{"compound": "Hf2VC3", "space_group": "#139", "method": "DFT (r2SCAN)", "formation energy from the elements [eV per atom]": -0.82}
{"compound": "Ca2ZnNAs", "space_group": "#11", "system": "(100) surface plane, 6.3 Å thin film", "method": "PBEsol+D3", "remark": "doubtful: it includes the strain energy of another functional's geometry", "surface energy γ [J/m^2]": 1.04}
{"compound": "PtNiAl3", "space_group": "#156", "system": "neutral aluminum-site vacancy (VAl) (site 6 of 9), 45-atom supercell, referenced to the pure elements", "method": "DFT (r2SCAN)", "formation energy E_f [eV]": 2.88}
{"compound": "BaSr2Pd", "space_group": "Cmcm", "system": "(001) surface, 5.2 Å film", "method": "hybrid DFT (HSE06)", "electron work function [eV]": 2.33}
{"compound": "Sr3Ag2Zn2P4", "space_group": "P-3m1", "system": "Si substituting for P (4-fold site), 1 in 16", "method": "hybrid DFT (HSE06)", "ΔE_sub [eV]": 1.79}
{"compound": "V2Fe3Al", "system": "(101) surface slab, ~11 Å slab cut parallel to the {310} planes of the cubic parent structure", "method": "DFT (PBEsol)", "electron work function [eV]": 3.89}
{"compound": "MgGaAlSe3Te", "space_group": "#1", "method": "DFT (PBEsol)", "average volume per atom [Å^3/atom]": 26.7}
{"compound": "SrBi2ZrO6", "space_group": "R3", "method": "DFT (PBEsol)", "remark": "doubtful: the cell is unstable against strain in DFT", "bulk modulus B0 [GPa]": 93}